crystal	symmetry	system	method	remark	result
reaction AlH3(N(CH3)3)* → AlH2(N(CH3)3)* + H* on Al/Sc-terminated Al3Sc(111) precovered with 3.4 N(CH3)2 per nm²	-	cell cross-section 1.16 nm^2	harmonic transition-state theory on RPBE//rev-vdW-DF2	the layer rearranges into a higher form than its reference, and a lower one may exist; an adsorbed state may be short-lived; may be too fast, as any rise to the separated fragments isn't counted; the reactant is unbound in this method, so this means little	lg(k_fwd/s⁻¹) at 200 °C 11.9; lg(k_fwd/s⁻¹) at 300 °C 12.1; lg(k_fwd/s⁻¹) at 400 °C 12.3
4H-silicon carbide	P63mc	titanium–vacancy complex (Ti_{Si}–V_{Si}), on a hexagonal Si lattice site and a quasi-cubic Si lattice site, respectively, total spin moment 2 μB in the -2 charge state and 1 μB in the -3 charge state	DD-r²SCAN	from an extrapolated curve; such barriers missed their lab check, and real ones can be far lower	classical barrier to electron trapping by the defect in charge state -2, from configuration-coordinate curves 0.07 eV
HF2⁻-induced splitting of the Si–Si linkage in SiH(OH)2-SiH3 (a molecular model of silicon) in water with NH4⁺ present	-	microsolvated by 3 additional H2O, c(preassociated etchant) = 1 mol/L, associative path	ωB97M-V/C-PCM//B3LYP-D4	this method missed its lab check; the change with temperature is unreliable	per-bond log10 TST rate (rate in s⁻¹) for 1 M preassociated etchant at T = 80 °C 2.9
AlN2Ti	I41/amd	cadmium at an interstitial site (Cd_{i}), ordered phase of the alloy	RPBE on r²SCAN geometries	not checked against measurements; a lower, disordered structure isn't counted; it pushes an atom of Ti off its site	dissolution energy of Cd, referenced to bulk Cd 11.69 eV
AlCTa2	P63/mmc	vacancy-mediated migration of magnesium, occupying the Al lattice site, associated with a missing Al atom	PBEsol on r²SCAN geometries	the same calculation in r2SCAN missed its lab check; diffusion in real samples may be far faster	equilibrium-vacancy diffusion activation energy with μ_Al set to bulk Al 3.88 eV
bare RuO2(110)	-	ordered monolayer of the amine C8H19N (R-NH2 → RNH2*, R = octyl), 5.1 molecules per nm², 2 per cell	BEEF-vdW on rev-vdW-DF2 geometries	not checked against measurements; r2SCAN+rVV10's magnetism here may be an artefact; without spin, though the layer may be magnetic	monolayer formation energy per molecule from the uncoated substrate and the vapor (negative values favorable) -1.35 eV
reaction Rh(CH2CHCH2)(CO)* → Rh(CH2CHCH2)* + CO* on Si-terminated MnP-type RhSi(011) (axes b < a < c) precovered with 6.3 Cl per nm²	-	cell cross-section 1.58 nm^2	RPBE//rev-vdW-DF2	the barrier may be far too high, as the path may not begin at the reactant's lowest pose; it binds differently on the clean surface; the clean surface's value is doubtful	change in transition-state energy from the clean surface, with both energies relative to the gas 0.76 eV
α-cristobalite SiO2(101) with 4.9 single silanols per nm²	-	gain peak (mostly the antisymmetric deformation of CH3 bonded to C) in the infrared difference spectrum (after less before, reacting groups only, field normal to the surface, 20 cm-1 line width) of the step O-H* + Ru(EtCp)(dmpd) → O-Ru(dmpd)* + EtCpH (dmpd = 2,4-dimethylpentadienyl), 1.6 nm² cell	r²SCAN+rVV10	such values missed their lab check in r2SCAN+rVV10; the product may have lower forms	harmonic frequency 1477 cm^-1
unsupported (0001)-oriented slab of 6 cation layers from the P-3m1 hexagonal polymorph of La2O3	-	3.9 × 3.9 × 6.1 Å indexing cell, p(2×2), bare, 2 Sr_La with 1 V_O per 53 Å² cell, dopants in the sub-surface cation layer	r²SCAN on r²SCAN+rVV10 geometries	not checked against measurements	solution energy (taking up rock-salt SrO and giving off hexagonal La2O3) 0.634 eV per Sr; ΔE_vac(doped) − ΔE_vac(undoped) with ΔE_vac taken as dopant-side face minus far face 0.18 eV
V_O + F near the interface of a-Al2O3 on a-SiO2	-	d_int = 2.1 Å (in a-Al2O3, from interface #1)	r2SCAN	one site in one model; an unsure charge correction; a lower structure may be missing; not checked against measurements	dissociation energy for release of a free F atom, EF = E_VBM of a-Al2O3 4.00 eV; energy gain on capture of a free F atom (positive if bound), Fermi level at the centre of the a-Al2O3 gap 6.18 eV
stibnite antimony trisulfide	-	chlorine replacing sulfur (Cl_{S}), 4c Wyckoff site, 3 Sb neighbors, mean distance 2.75 Å	DD-RSH-CAM	-	nearest-neighbour distance dNN of Cl (neighbour: Sb), charge +1 2.74 angstrom; magnitude of the Cl displacement from its lattice site for defect charge +1 0.05 angstrom; nearest-neighbour distance dNN of Cl (neighbour: Sb), charge -1 2.50 angstrom; magnitude of the Cl displacement from its lattice site for defect charge -1 0.16 angstrom
amorphous In-Ga oxide (In:Ga = 3:1)	-	In atom (with a share of the trapped electrons; neighbours O at 2.13, 2.16, 2.22 and 2.23 Å; nearest metal Ga at 2.68 Å; 1.6 Å from the defect) at an O vacancy (charge 0; the missing O was bonded to 2 In and 1 Ga; nearest metals In at 1.6 Å, Ga at 1.6 Å, In at 2.3 Å, In at 3.2 Å and Ga at 3.5 Å)	r2SCAN	not checked against measurements; a learned potential made the glass; with the core hole its sign may differ	initial-state contribution to the In 1s binding energy shift from the average over In atoms in the defect-free film 0.60 eV; In 1s binding energy shift without final-state effects, relative to the same atom in the absence of the defect 0.44 eV
amorphous In-Ga-Zn oxide (In:Ga:Zn = 1:2:1)	-	O atom (bonded to 2 Ga and 1 Zn; 3.80 Å from the defect) at an O vacancy (charge +2; the missing O was bonded to 2 Ga and 1 Zn; nearest metals Ga at 1.9 Å, Zn at 2.3 Å, Ga at 2.6 Å, Zn at 3.2 Å and Zn at 3.2 Å)	LAK on r²SCAN geometries	such values missed their lab check; a learned potential made the glass	NQCC C_Q for ¹⁷O 4.31 MHz
a-In–Ga–Zn–O with cation ratio In:Ga:Zn = 1:3:2	-	In atom (with a share of the trapped electrons; neighbours O at 2.08, 2.16, 2.24 and 2.33 Å; nearest metal In at 2.91 Å; 1.9 Å from the defect) at an O vacancy with one H 2.5 Å away (charge -1; as H on metal; the missing O was bonded to 2 In, 1 Ga and 1 Zn; the metals nearest to the vacant site are In at 1.8 Å, In at 1.9 Å, Ga at 2.3 Å, Zn at 2.5 Å and Zn at 3.7 Å)	r2SCAN	not checked against measurements; a learned potential made the glass; metals trap two of the electrons, and in HSE06 such forms are almost never as stable as charge +1; without the cell's charged background, about 0.2 eV higher per unit of positive charge; with the core hole its sign may differ	initial-state contribution to the In 1s binding energy shift from the average over In atoms in the defect-free film 0.16 eV; In 1s binding energy shift without final-state effects, relative to the same atom in the absence of the defect 0.27 eV
rutile tin dioxide	-	nickel replacing tin (Ni_{Sn}), spin-polarized, total moment 3 μB at charge state -1 and 2 μB at charge state -2	HSE06	the spin is unsure	mass-weighted structural difference ΔQ = (Σ mi ΔR_i²)^½ between charge states -1 and -2 1.02 amu^½ Å; maximum atomic displacement between charge states -1 and -2 0.08 angstrom
clean Ir(111)	-	band of the antisymmetric N-C stretch of CH3 bonded to N (mixed with the rock of CH3 bonded to N; the higher in wavenumber of 2 such; one mode per cell) at the reacting site before the step SiMe3* → SiMe2* + Me* (earlier: SiMe3(NMe2) dissociates at its bond to NMe2), supercell cross-section 1.0 nm²	rev-vdW-DF2	-	bond length averaged over the stretching bonds 1.476 angstrom
O interstitial near the Al2O3/Al0.25Ga0.75N(0001) interface	-	0.9 Å into the amorphous Al2O3 from interface 1, the Ga face, (0001), of Al0.25Ga0.75N against Al2O3, bonded to 3 Al at charge +1, bonded to 3 Al at charge -2	HSE06	one site in one model; the defect moves or rebonds away from this site; this method missed its lab check; includes rebonding	mass-weighted atomic displacement on charge capture or emission, ΔQ (0/-2) 10.3 amu^½ Å
cubic scandium oxide	-	aluminum–zirconium complex (Al_{Sc}–Zr_{Sc}), q = +1, Sc sites with Sc–O = 2.12 Å (×6) and Sc–O = 2.08–2.16 Å (×6), respectively	r2SCAN	such values missed their lab check	initial-state O 1s BE shift vs. pristine bulk (one atom, 3.0 Å from defect center) 0.05 eV; initial-state O 1s core-level binding-energy shift relative to the perfect crystal (single atom 3.7 Å from the defect center, lower value of the 2 inequivalent sites at that distance) 0.05 eV; initial-state O 1s core-level shift (CLS, binding-energy scale) from pristine bulk for one atom in the shell 3.7 Å from the defect center, higher in value of the shell's 2 site classes 0.56 eV; initial-state O 1s BE shift vs. pristine bulk (one atom, 3.8 Å from defect center) 0.47 eV
(NH2 + H)/GaN(10-10) at full coverage (one NH2 atop each surface Ga, one H atop each surface N)	-	band of the bend of NH bonded to three Ga (2 modes per cell) at the reacting site after the step N-H* + SiMe3(NMe2) → N-SiMe3* + HNMe2, supercell cross-section 1.0 nm²	r²SCAN+rVV10	the product may have lower forms	intensity-weighted centroid of the harmonic frequencies 960 cm^-1; harmonic frequency with H replaced by D 733 cm^-1
the aqueous equilibrium [Hg(C3H3O4)(OH)(H2O)2] ⇌ [Hg(C3H2O4)(OH)(H2O)]⁻ + H2O + H⁺	-	ligand, in any protonation state: malonate	r²SCAN-D4/SMD//B3LYP-D4 with no outer waters and a literature proton hydration energy	the same calculation in ωB97M-V/SMD missed its lab check; the method's mean absolute error on like measurements is 4.0 log units	acid ionization constant (pK_a) at 25 °C 3.0
Si–Cl bond rupture by F⁻(aq) in the post-halogen-etch silicon model cluster Si(SiH3)3–Cl	-	explicit solvation by 6 further H2O, 1 mol dm⁻³ etchant, by an associative mechanism	LC-ωPBE-D3(BJ)/SMD//B3LYP-D4	this method missed its lab check; rough, as its top isn't a saddle	Gibbs energy of activation at 25 °C taken as the largest increase from the reactants or any preceding minimum 26.0 kJ/mol; decadic logarithm of the Eyring–Polanyi rate per bond in s⁻¹ at 25 °C with etchant at 1 mol dm⁻³ 8.2
copper	Fm-3m	cleavage along a (100) plane doped with In at Cu sites, 3.92 In atoms/nm² (1 per 4 primitive surface cells), charge-neutral supercell, cleaved between atomic layers 1.79 Å apart	r²SCAN+rVV10 on r²SCAN geometries	the same calculation in r2SCAN missed its lab check	segregation energy per In atom from the bulk to the relaxed fracture surface (negative for an embrittler) -1.29 eV; relaxed (W_sep − W_sep,pure)/W_sep,pure -19.9 %
AlSb (space group F-43m) doped with 5.4×10²⁰ cm⁻³ Te occupying 3.12% of the Sb sublattice	-	periodic dopant array, charge state q = 0, cell fixed to the undoped r2SCAN+rVV10 lattice, no SOC	r2SCAN	not checked against measurements	calculated host bandgap before doping 1.469 eV
W-for-Ti substitutional defect at the coincidence heterointerface between C54 TiSi2(001) and bcc Ta(110)	-	area per solute atom 1.18 nm², surface unit cell ratio 6:15, rotation angle 10.7°, Ta strain 1.6% and 0.2%, axis convention a < b < c	r2SCAN	not checked against measurements; an idealized interface, with no sites tried inside the Ta; the conductor would break within itself first	surface segregation energy (bulk TiSi2 substitutional site → Ta fracture face, negative if segregation is favored) 2.83 eV